r2SCAN on r2SCAN+rVV10 geometries predicts that the reaction Si-O + H2O → Si-OH + H-O of one molecule with one Si-O bond in BSG dielectric containing four boron atoms per 15 silicon atoms (represented by Si30B8O72) (breaking one 1.62 Å bond, chosen for its low saddle-point energy, between an attacked Si with 4 O ligands and a leaving O linking 2 Si at an angle of 149°) (remark: barely checked against measurements; the glass is a bond-switching model; probably about 0.2 eV too low, to judge by coupled cluster on molecules) has a transition-state energy (relative to the free gas and the empty glass) of 0.81 eV and an activation barrier (from the molecule's lowest state beside the bond) of 0.82 eV. transition-state theory on optB88-vdW//r2SCAN+rVV10 gives the reaction Ru(dmbd)(CO)3 → C9H9O3Ru* + H* (by C-H scission; Ru(dmbd)(CO)3 = tricarbonyl(2,3-dimethylbutadiene)ruthenium) on clean (001) surface of C54-TiSi2 (lateral cell area 1.57 nm², under 10 Pa of gas) (remark: r2SCAN+rVV10 missed its lab check on sticking probabilities; other bonds change too; the slab has a lower form) a Arrhenius activation energy of the reaction from the adsorbed state (250 °C) of 0.99 eV, a log10 of the rate constant of the reaction from the adsorbed state in s⁻¹ (250 °C) of 2.0, a log10 of the reverse rate constant in s⁻¹ (250 °C) of 9.2 and a log10 of the reaction probability per collision (250 °C) of 0.0. r2SCAN-D4//ωB97X-D3(BJ) predicts that the gas-phase dissociative ionization e⁻ + SiF3(Me-amd) → SiF3 + Me-amd⁺ (rearranged) + 2 e⁻ (Me-amd: N,N'-dimethylacetamidinato) (remark: not checked against measurements) has a thermochemical threshold energy at 0 K of 12.67 eV. r²SCAN predicts that substitutional gold on the indium site in IGZO (ZnInGaO4) (R3m) (ordered structure, +2 charge state) has a distance from Au to O (the 6 nearest O) of 2.04 Å and a stretching force constant between Au and O (the 6 nearest O) of 11.3 eV/Å². r2SCAN with semicore states predicts that a Ga atom (bonded to 4 O at 1.82 to 1.89 Å) in amorphous In-Ga-Zn-O (In:Ga:Zn = 4:2:3) (melt-quench model no. 6, without defects) (remark: such values missed their lab check; a learned potential made the glass) has a quadrupole coupling C_Q of ⁷¹Ga of 19.4 MHz. r2SCAN+rVV10 gives SiCl4 adsorbed on hydroxylated bixbyite In2O3(111), with 3.4 bridging OH per nm² (coverage 0.56 per nm², intact) (remark: partly dissociated, with a bond stretched by over 18%; at best metastable, as a reacted form is lower in r2SCAN+rVV10; a bond of the surface opens) a shortest bond from adsorbate Cl to surface In of 2.54 Å, a shortest bond from adsorbate Si to surface O of 1.62 Å, a shortest hydrogen bond (O-H···Cl, from the surface's H to the acceptor) of 2.01 Å and a largest change in Si-Cl bond length on adsorption of 0.379 Å. PBE0-D3(BJ) gives the gas-phase reaction TaCl3(NH2)2 → TaCl3(NH2) + NH2 (remark: not checked against measurements) a bond dissociation enthalpy at 298 K of 346.8 kJ/mol and a reaction entropy at 298 K and 1 bar of 183 J/(mol K). r2SCAN + T-matrix and Boltzmann transport gives substitutional hydrogen on the carbon site in 3C-carborundum (defects of charge +3, ignoring scattering from mobile carriers) (remark: this method missed its lab check on dopants that give free carriers; the defect's scattering is probably a little low; rough, as an atom is too loosely held to be harmonic) a lattice thermal conductivity at 300 K (1e17 defects/cm³) of 501 W/(m K), a lattice thermal conductivity at 300 K (1e18 defects/cm³) of 475 W/(m K), a lattice thermal conductivity at 300 K (1e19 defects/cm³) of 365 W/(m K) and a lattice thermal conductivity at 300 K (1e20 defects/cm³) of 180 W/(m K). r2SCAN+rVV10 gives a 4-atom Pd cluster on Cu(111) (lowest heaped or upright form) a shortest Pd-Pd distance within the cluster of 2.61 Å, a shortest distance to a surface Cu atom of 2.46 Å, a net Bader charge on the cluster of -0.50 e, a net Hirshfeld spin moment on the cluster of 0.0 μB and an adhesion energy against the free cluster frozen in this shape (positive if bound) of 6.80 eV. r²SCAN predicts that Mo on Al's site at the top of the slip by 1/6[11-2] on (111) in Al (Fm-3m) has a distance from Mo to its nearest atom (on the site nearest the fault plane) of 2.716 Å, a distance from Mo to its nearest atom (far from the fault) of 2.768 Å and a relaxation volume (far from the fault) of -2.7 Å³. HSE06 gives the magnesium vacancy in rock-salt magnesium monoxide (charge +2, spin 2, about D4h symmetry, nucleus: O with 5 Mg at 2.13 to 2.25 Å, with the most spin, mean of 4 alike) (remark: HSE06, which gave the structure, may spread the hole too far) an isotropic ¹⁷O hyperfine coupling a of -11.2 MHz, an axial ¹⁷O hyperfine coupling b (A∥ = a + 2b) of -28.1 MHz, a quadrupole coupling eQVzz/h of ¹⁷O of -14.2 MHz, a field-gradient asymmetry η of 0.05, a net spin on the atom (in its Voronoi cell) of 0.767 electrons and a net s spin on the atom (in its PAW sphere) of 0.011 electrons. DD-RSH-CAM predicts that substitutional rhodium on the tin site in cassiterite (tin(IV) oxide) (remark: a further charge may be stable) has a lowest stable charge of -1 e. rev-vdW-DF2//r2SCAN+rVV10 gives the etch step (*Ge)Si(OH)3 + H2O(g) → *GeH + Si(OH)4(g) (H2O breaking the last Si-Ge back bond; once the site has reacted with 2 H2O) on Si0.5Ge0.5(100)(2×1) with two H per dimer (one on each atom) (four-coordinate Si site, Si-O = 1.63/1.64/1.64 Å and Si-Ge = 2.39 Å in the initial state, 2.39 Å bond dissociates, 1.22 nm² periodic cell) (remark: not checked against measurements; may include the relief of strain in an etched pit; one random arrangement of the alloy) a reaction energy (from the separated reactants to the separated products) of -0.72 eV, a reaction energy (from the separated reactants to the adsorbed products, before desorption) of -1.10 eV and a desorption energy of the gaseous product of 0.39 eV. scalar-relativistic ωB97M-V gives an isolated pair of neutral He and Br atoms (lowest electronic state found, head-on collision, by centre-of-mass energy) (remark: not checked against measurements) a distance of closest approach (at 1000 eV) of 0.2371 Å and a distance of closest approach (at 3000 eV) of 0.1356 Å. HSE06-D3(BJ)//r2SCAN+rVV10 gives the reaction [C2H5O]* + Ru(EtCp)2 → EtCp* + [C2H5O]Ru(EtCp) (Ru(EtCp)2 = bis(ethylcyclopentadienyl)ruthenium) at a full inhibitor layer of ethanol (bound by EtOH + OH* → C2H5O* + H2O; 4.5 per nm²), less one molecule per cell, on hydroxylated monoclinic ZrO2(-111) with 4.5 bridging OH nm⁻² (1.33 nm² of surface per supercell) (remark: not checked against measurements; the separated products may be too high) a reaction energy (from the separated reactants to the separated products) of 3.00 eV. scalar-relativistic r2SCAN gives the Ca–Au pair (neutral atoms, isolated) (Au → Ca (at rest), vs. E_lab, classical scattering on the repulsive part of V(r), lowest state found) (remark: not checked against measurements) a nuclear stopping cross section (at 591 eV) of 729 eV Å², a nuclear stopping cross section (at 1774 eV) of 1380 eV Å², a nuclear stopping cross section (at 5915 eV) of 2560 eV Å² and a nuclear stopping cross section (at 17744 eV) of 4050 eV Å².